First-principles data

| Crystal | Space group | System | Functional | Root-mean-square displacement of Au along one axis at 298 K by PBEsol [Å] |
|---|---|---|---|---|
| AuSc$_{2}$Si$_{2}$ | I4/mmm | element: Au | PBEsol, harmonic | 0.114 |
| Au$_{2}$YSi$_{2}$ | I4/mmm | element: Au | PBEsol, harmonic | 0.098 |
| Al$_{2}$Au$_{2}$Pa | I4/mmm | element: Au | PBEsol, harmonic | 0.094 |
| AuScGe | P6$_{3}$mc | element: Au | PBEsol, harmonic | 0.089 |
| GaAuHf | F$\bar{4}$3m | element: Au | PBEsol, harmonic | 0.071 |